Computed values

Al2O3, PKA on the O sublattice, corundum lattice, primary knock-on atom with 4 bonds to Al, 190-atom simulation cell at 0 K, initial velocity along [1 -0.64 -0.36 -0.5], 54° off the direction of a bond partner, impact parameter 0.7 Å for the O atom 2.6 Å ahead, one run at a recoil energy of 32.6 eV by r²SCAN molecular dynamics => kinetic energy of the struck atom (at 27.57 fs) 3.18 eV, kinetic energy of the struck atom (at 42.26 fs) 0.90 eV, kinetic energy of the struck atom (at 63.42 fs) 0.45 eV, kinetic energy of the struck atom (at 94.04 fs) 1.31 eV, kinetic energy of the struck atom (at 139.54 fs) 0.09 eV, kinetic energy of the struck atom (at 210.79 fs) 0.04 eV
gaseous GeCl2I, name: dichloroiodogermyl radical by CCSD(T)//ωB97X-D3(BJ) (remark: not checked against measurements; probably a little low, as the bonds to iodine come out too short) => vertical electron affinity 2.98 eV, anion vertical detachment energy 4.29 eV
the gas-phase dissociative electron attachment e⁻ + SeCl(SMe) → SeCl⁻ + SMe by r²SCAN-D4//ωB97X-D3(BJ) (remark: not checked against measurements) => thermochemical threshold energy at 0 K 0.12 eV
gas-phase reaction WCl5 → WCl4 + Cl by CCSD(T)//PBE0-D3(BJ) (remark: spin-orbit coupling is treated only roughly) => reaction enthalpy at 298 K 259.5 kJ/mol
bare (001) surface of C54-TiSi2, F atom (bonded to N; one of 3 alike) of intact adsorbed NF3, areal coverage of 0.64 per square nanometer by r²SCAN+rVV10 (remark: the thin slab distorts; the surface is metastable, as it has a lower form; at best metastable, as a reacted form is lower) => bond length F-N 1.38 Å, height above the adsorbate-free surface's top heavy atom 3.0 Å
bare W(110), MoOCl4 adsorbed on a full inhibitor layer of aniline (bound by aniline → C6H6N* + ½ H2; 2.0 per nm²), less one molecule per cell,, 1.48 nm² cell by r²SCAN+rVV10 => shortest distance from the molecule's O to the surface's W 1.99 Å, shortest distance from the molecule's Mo to the surface's W 2.56 Å, height of the precursor's Mo above the undisturbed layer's top heavy atom -0.2 Å, net Bader charge of the adsorbed molecule -2.32 e
InGaZnO4 (P2/m), N on O's site next to W on In's site, Ga and Zn ordered in rows, charge +2, on the In site with 6 O at 2.17 to 2.23 Å and the O site with 1 Ga at 1.94 Å and 3 In at 2.21 to 2.23 Å by r²SCAN => Bader charge of O (mean over 2 atoms 2.2 Å from the defect's centre) -1.25 e, Bader charge of O (mean over 2 atoms 2.3 Å from the defect's centre) -1.23 e, Bader charge of In (mean over 2 atoms 2.7 Å from the defect's centre) 1.93 e, Bader charge of Ga (one atom 2.7 Å from the defect's centre) 1.91 e, Bader charge of O (one atom 3.0 Å from the defect's centre) -1.29 e, Bader charge of O (one atom 3.2 Å from the defect's centre) -1.31 e
H2O2 adsorbed on the clean NiSi(010) surface, indexed in the Pnma setting with b shortest, adsorbed without dissociation, 0.89/nm² by r²SCAN+rVV10 (remark: not checked against measurements; the thin slab distorts; the surface is metastable, as it has a lower form; at best metastable, as a reacted form is lower in r2SCAN+rVV10) => adsorption energy (negative if bound) -0.94 eV
4H-SiC (P6_3mc, No. 186), Mg–vacancy defect pair (MgSi–VC), 4H polytype, charge +1, spin 1/2, on the hexagonal site of Si and the quasi-cubic site of C, about C1 symmetry, nucleus: Mg with 3 C at 2.08 to 2.21 Å, part of the defect, 2.21 Å from the atom with the most spin by PBEsol on HSE06 geometries (remark: the isotropic part lacks core polarization) => isotropic ²⁵Mg hyperfine coupling a 3.42 MHz, axial ²⁵Mg hyperfine coupling b (A∥ = a + 2b) -2.68 MHz
gaseous TaO2Cl⁺, doublet, cation of: chlorodioxotantalum by ωB97X-D3(BJ) => highest Hirshfeld spin population on one O atom 0.85, Hirshfeld spin population on the Cl atom 0.00
Ga-substituted Al0.83Sc0.17N in the zinc blende structure, with a Ga cation site fraction of 33.3%, fully relaxed, single Al24Ga16Sc8N48 SQS by GGA-PBEsol => lattice constant a 4.495 Å
scission of CH3OH* into CH3O* and H* on γ-TiAl(110) terminated by Al by rev-vdW-DF2 => O-H distance in the transition state (breaking bond) 1.28 Å, magnitude of the transition state's imaginary frequency (rigid slab) 1222 cm-1, net Bader charge on the adsorbate in the transition state -0.78 e, zero-point correction to the forward barrier -0.20 eV
bare Ru(0001) surface, reaction [C5H14NSi]* + RuCp2 → C5H5* + [C5H14NSi]Ru(C5H5)* (RuCp2 = bis(cyclopentadienyl)ruthenium) at a full inhibitor layer of (dimethylamino)trimethylsilane (bound by SiMe3(NMe2) → SiC5H14N* + ½ H2; 1.9 per nm²), 1.57 nm² slab cell, gas phase at 10 Pa by transition-state theory on rev-vdW-DF2//r²SCAN+rVV10 (remark: not checked against measurements; from a constrained structure, not a true saddle; the final products' energy is unknown; with estimated vibrations) => log10 of the net rate per site in s⁻¹, ignoring competing reactions (150 °C) -33.7, log10 of the net rate per site in s⁻¹, ignoring competing reactions (250 °C) -27.4, log10 of the net rate per site in s⁻¹, ignoring competing reactions (350 °C) -23.0
reaction IrF2* + H* → IrF* + HF* on Ir(211) precovered with 3.7 N per nm², 1.09 nm² surface supercell by RPBE//rev-vdW-DF2 => reverse activation barrier from the separately adsorbed products 0.74 eV, energy of the transition state less that on the clean surface, both relative to the gas 0.26 eV
amorphous In-Ga oxide (In:Ga = 1:1), Ga atom (neighbours O at 1.82, 1.83, 1.84 and 1.92 Å; nearest metal In at 2.77 Å), defect-free, quenched sample 3 by LAK ΔSCF on r²SCAN geometries (remark: not checked against measurements; a learned potential made the glass) => core-level Ga 2p binding-energy shift (relative to its element's mean in the defect-free film) 0.10 eV
RhAl (Pm-3m), Rh vacancy by r²SCAN (remark: this method missed its lab check on diffusion in compounds) => effective formation energy (stoichiometric crystal at 300 °C) 0.84 eV
amorphous SiO2 with 2.1 OSiMe3 and 2.1 OH per nm², etch step (*O)3Si(OSi(CH3)3) + HF(g) → (*O)3SiF + Si(CH3)3(OH)(g) (HF replacing OSi(CH3)3), at the Si that starts bonded to O at 1.59, O at 1.61, O at 1.65 and O at 1.65 Å, whose 1.59 Å bond breaks, 1.45 nm² cell by HSE06-D3(BJ)//r²SCAN+rVV10 (remark: one patch of a glass that a learned potential made; one site of one small amorphous model) => theoretical gap of the thin slab with its surface states (before the step) 6.50 eV, highest occupied level of the slab (before the step, relative to vacuum) -7.68 eV, lowest unoccupied level of the slab (before the step, relative to vacuum) -1.18 eV, theoretical gap of the thin slab with its surface states (after the step, with any gaseous product gone) 6.50 eV, highest occupied level of the slab (after the step, with any gaseous product gone, relative to vacuum) -7.89 eV, lowest unoccupied level of the slab (after the step, with any gaseous product gone, relative to vacuum) -1.39 eV
Pca2₁ HfO2 with Al on 6.25% and Nb on 6.25% of the cation sites, fully relaxed, one Hf28Al2Nb2O64 special quasirandom structure (SQS), single-domain, x_1 along the long axis and x_3 along P, with P referenced to fluorite by HSE (remark: not checked against measurements) => elastic constant C11 282 GPa, elastic constant C22 402 GPa, elastic constant C33 401 GPa, elastic constant C23 128 GPa, elastic constant C13 71 GPa, elastic constant C12 107 GPa
Co at the Σ5 symmetric tilt grain boundary on the (310) plane with [001] tilt axis in fcc Cu, one segregated atom for every 0.81 nm² of boundary by GGA-PBEsol (remark: only its sign in r2SCAN was checked against measurements) => Rice-Wang change in the work of separation per solute atom (negative if embrittling) (solute at its most stable site on either fracture surface) -0.22 eV
two-atom system of uncharged Ni and Kr in free space, energy: CM frame, scattering: classical, potential: repulsive part, state: lowest found by scalar-relativistic r²SCAN (remark: not checked against measurements) => momentum-transfer cross section (at 100 eV) 3.68 Å², momentum-transfer cross section (at 300 eV) 2.34 Å², momentum-transfer cross section (at 1000 eV) 1.33 Å², momentum-transfer cross section (at 3000 eV) 0.678 Å²
two-atom system of uncharged Ti and Pd in free space, collision: head-on, energy: CM frame, electronic state: lowest found by scalar-relativistic r²SCAN (remark: not checked against measurements) => distance of closest approach (at 1000 eV) 0.595 Å, distance of closest approach (at 3000 eV) 0.4097 Å
gas-phase dissociative electron attachment e⁻ + HfEtCl3 → HfCl3 + C2H5⁻ by CCSD(T)//ωB97X-D3(BJ) (remark: not checked against measurements) => thermochemical threshold energy at 0 K 3.39 eV
amorphous Si3N4 with 4.3 NH2 and 4.3 NH per nm², O atom (bonded to Ru) of intact adsorbed RuO4, coverage 0.86 per nm² by PBEsol ΔSCF on r²SCAN+rVV10 geometries (remark: its lab check passed, but had no case like this; one small patch, and a learned potential made the glass; the surface is metastable, as it has a lower form; a bond of the surface opens; less sure, as electrons probably drifted into a level that the hole pulls down; about the mean of a spin-split line) => core-level O 1s binding energy (from the vacuum level of the adsorbate-free surface, calibrated to one measured line) 533.74 eV
gas-phase reaction BiH2(NMe2) → BiH2 + NMe2 by ωB97M-V//PBE0-D3(BJ) (remark: not checked against measurements) => bond dissociation enthalpy at 298 K 160.0 kJ/mol, Gibbs energy of reaction at 298 K and 1 bar 110 kJ/mol, Gibbs energy of reaction at 500 K and 1 bar 77 kJ/mol, Gibbs energy of reaction at 700 K and 1 bar 44 kJ/mol